First-principles data

When CdPb₃Te₄ [Cmmm, orthorhombic] is calculated with r²SCAN (remark: without LO-TO splitting), the highest phonon wavenumber at q = 0 (without LO–TO splitting) is 117 cm^-1.

When Cu₃Mo₂Ni [P-6m2, hexagonal] is calculated with r²SCAN (remark: without LO-TO splitting), the highest phonon wavenumber at q = 0 (without LO–TO splitting) is 269 cm^-1.

When SiTiZr [Ima2, orthorhombic] is calculated with PBEsol (remark: without LO-TO splitting), the highest phonon wavenumber at q = 0 (without LO–TO splitting) is 395 cm^-1.

When CuGeAsTe [R3m] is calculated with PBEsol (remark: without LO-TO splitting), the highest phonon wavenumber at q = 0 (without LO–TO splitting) is 245 cm^-1.

When Br₄KPdRb [Pmmm, orthorhombic] (under 1.5 GPa pressure) is calculated with HSE06 (remark: without LO-TO splitting), the highest phonon wavenumber at q = 0 (without LO–TO splitting) is 258 cm^-1.

We ran HSE06 on ordered Cs₁.₅Rb₀.₅NaAs [P3m1, trigonal] (remark: without LO-TO splitting) and found that its highest phonon wavenumber at q = 0 (without LO–TO splitting) is 150 cm^-1.

When ordered Cd₀.₆Zn₀.₄S₀.₈Te₀.₂ [R3m, rhombohedral] is calculated with PET-MAD-S 1.6 (machine-learned potential) (remark: without LO-TO splitting), the highest phonon wavenumber at q = 0 (without LO–TO splitting) is 328 cm^-1.

When CGeSi₂ [Fmm2, orthorhombic] (ε_[001] = -2.4%, uniaxial) is calculated with MACE-MPA-0 (machine-learned potential) (remark: without LO-TO splitting), the highest phonon wavenumber at q = 0 (without LO–TO splitting) is 479 cm^-1.

We ran SCAN on SrTl [Pm-3m] (remark: without LO-TO splitting) and found that its highest phonon wavenumber at q = 0 (without LO–TO splitting) is 83 cm^-1.

We ran r²SCAN on Cu₂Ge [Fm-3m, cubic] (remark: without LO-TO splitting) and found that its highest phonon wavenumber at q = 0 (without LO–TO splitting) is 225 cm^-1.

When HfSiTi [P4/nmm, tetragonal] (ε_[110] = +1.6%, uniaxial) is calculated with HSE06 (remark: without LO-TO splitting), the highest phonon wavenumber at q = 0 (without LO–TO splitting) is 363 cm^-1.

We ran PBEsol on ordered CuIn₀.₅Ga₀.₅O₂ [C2/m, monoclinic] (remark: without LO-TO splitting) and found that its highest phonon wavenumber at q = 0 (without LO–TO splitting) is 679 cm^-1.

We ran rVV10 on In2TeS4 [C2/m] (remark: without LO-TO splitting) and found that its highest phonon wavenumber at q = 0 (without LO–TO splitting) is 326 cm^-1.

When C₄SiTaTi₆ [P-6m2, hexagonal] is calculated with PBEsol (remark: without LO-TO splitting), the highest phonon wavenumber at q = 0 (without LO–TO splitting) is 679 cm^-1.

We ran PET-OMat-S (machine-learned potential) on Cu₂NiS₃SiTe [Cm, monoclinic] (remark: without LO-TO splitting) and found that its highest phonon wavenumber at q = 0 (without LO–TO splitting) is 447 cm^-1.

We ran PBEsol on Ca₂La₄NPSn₂ [I4/mmm, tetragonal] (remark: without LO-TO splitting) and found that its highest phonon wavenumber at q = 0 (without LO–TO splitting) is 362 cm^-1.

When BiInO₃ (bismuth indate) [R3c, rhombohedral] is calculated with PBEsol (remark: without LO-TO splitting), the highest phonon wavenumber at q = 0 (without LO–TO splitting) is 587 cm^-1.

We ran HISS on AlZn₃ [C2/m, monoclinic] (-1% (010) biaxial strain) (remark: without LO-TO splitting) and found that its highest phonon wavenumber at q = 0 (without LO–TO splitting) is 293 cm^-1.

We ran HSE06 on ZrTiMo2Si2 [P4mm] (remark: without LO-TO splitting) and found that its highest phonon wavenumber at q = 0 (without LO–TO splitting) is 406 cm^-1.

We ran MACE-MPA-0 (machine-learned potential) on As₄Hf₃ScTi₄ [I4mm, tetragonal] (constrained to the Hf₃ScTi₄P₄ lattice) (remark: without LO-TO splitting) and found that its highest phonon wavenumber at q = 0 (without LO–TO splitting) is 349 cm^-1.

We ran PBEsol on ScZrSn [I4mm] (remark: without LO-TO splitting) and found that its highest phonon wavenumber at q = 0 (without LO–TO splitting) is 211 cm^-1.

When ordered In₀.₅Ga₀.₅P₀.₅Sb₀.₅ [P3m1, trigonal] is calculated with HSE06 (remark: without LO-TO splitting), the highest phonon wavenumber at q = 0 (without LO–TO splitting) is 334 cm^-1.

When high-temperature Ge₃Ru₂ (-1.5% (001) biaxial strain) is calculated with PBEsol (remark: without LO-TO splitting), the highest phonon wavenumber at q = 0 (without LO–TO splitting) is 341 cm^-1.

When Br₃CaPZn₂ [Pm, monoclinic] is calculated with LDA (remark: without LO-TO splitting), the highest phonon wavenumber at q = 0 (without LO–TO splitting) is 376 cm^-1.